[r2SCAN, quasi-harmonic to first order] cubic IrMgSn (F-43m, #216): α_V/3 at room temperature (r2SCAN) = 9.3 10⁻⁶/K, r²SCAN mean coefficient of linear thermal expansion (CLTE) between 300 and 1000 K = 9.8 10⁻⁶/K, average Grüneisen parameter at room temperature (r2SCAN) = 1.60, r2SCAN thermal pressure coefficient at room temperature = 3.13 MPa/K
[r2SCAN, quasi-harmonic to first order] L12 lanthanum tristannide (Pm-3m, #221): α_V/3 at room temperature (r2SCAN) = 20.1 10⁻⁶/K, average Grüneisen parameter at room temperature (r2SCAN) = 2.35, r2SCAN thermal pressure coefficient at room temperature = 3.52 MPa/K; vs experimental value: linear thermal expansion coefficient 18.8 10⁻⁶/K (293 K)